HSE06 hybrid DFT predicts that titanium replacing magnesium next to the magnesium vacancy in MgO (space group #225) (charge +2, spin 1, about C2v symmetry, nucleus: Mg with 6 O at 2.00 to 2.24 Å, 2.24 Å from the atom with the most spin, mean of 2 alike) (remark: HSE06, which gave the structure, may spread the hole too far; the isotropic part lacks core polarization) has a ²⁵Mg principal hyperfine coupling constant of smallest magnitude of 2.06 MHz, an intermediate-magnitude principal value of the ²⁵Mg hyperfine tensor of 3.21 MHz and a ²⁵Mg HFC principal component Aii (largest in magnitude) of 3.21 MHz.
HSE06 hybrid DFT gives magnesium replacing zinc next to tungsten replacing indium in InGaZnO4 (space group #10) (Ga and Zn ordered in rows, charge +2, spin 1/2, on the In site with 6 O at a mean 2.19 Å, about C1 symmetry, nucleus: Mg with 5 O at 1.95 to 2.18 Å, part of the defect, 3.6 Å from the atom with the most spin) (remark: sensitive to the k-mesh; the isotropic part lacks core polarization) a ²⁵Mg principal hyperfine coupling constant of smallest magnitude of -0.06 MHz, an intermediate-magnitude principal value of the ²⁵Mg hyperfine tensor of -0.07 MHz and a ²⁵Mg HFC principal component Aii (largest in magnitude) of -0.34 MHz.
HSE06 hybrid DFT gives arsenic replacing nitrogen next to magnesium replacing gallium in wurtzite GaN (space group #186) (charge 0, spin 1/2, about C3v symmetry, nucleus: Mg with 4 N at 1.99 to 2.46 Å and 1 As at 2.52 Å, part of the defect, 2.52 Å from the atom with the most spin) (remark: the isotropic part lacks core polarization) a ²⁵Mg principal hyperfine coupling constant of smallest magnitude of 2.56 MHz, an intermediate-magnitude principal value of the ²⁵Mg hyperfine tensor of 7.48 MHz and a ²⁵Mg HFC principal component Aii (largest in magnitude) of 7.48 MHz.